Formula  Symmetry  Theory  Remark  Result
trigonal CsRbWF6  P-31c, No. 163  r2SCAN+U  -  mean electron mass 44.00 m_e
monoclinic Li4PbRhO6  C2, No. 5  r2SCAN meta-GGA  -  volume 10.1 Å³/atom
monoclinic LiTl3Pu2S6  C2/m, No. 12  r2SCAN+rVV10  -  nearest neighbours (Pu–S) 2.68 Å; nearest neighbours (Li–S) 2.72 Å; nearest neighbours (Tl–S) 3.15 Å
triclinic C26H14F4I2N6  P-1, No. 2  r2SCAN+rVV10  -  elastic constant (C45) -2.7 GPa; elastic constant (C46) -0.9 GPa; elastic constant (C56) 3.6 GPa
orthorhombic Li3IO4  Pmn21, No. 31  r2SCAN meta-GGA  -  volume 12.4 Å³/atom
La2SnO2  I4/mmm  r2SCAN meta-GGA  metallic, and in good metals electrons carry most of the heat  bulk over shear modulus 1.80; longitudinal sound speed 4.08 km/s; transverse sound speed 2.31 km/s; mean sound speed 2.57 km/s; Debye temperature 265 K; minimum lattice thermal conductivity 0.58 W/(m K)
La2YScO  P4/mmm  r2SCAN+rVV10  -  states at the Fermi level 0.81 per eV per atom
monoclinic Cs2Ba2USe6  C2/m, No. 12  r2SCAN+rVV10  -  mean Bader basin volume (Cs) 40.5 Å³; mean Bader basin volume (Ba) 28.8 Å³; mean Bader basin volume (U) 18.9 Å³; mean Bader basin volume (Se) 41.4 Å³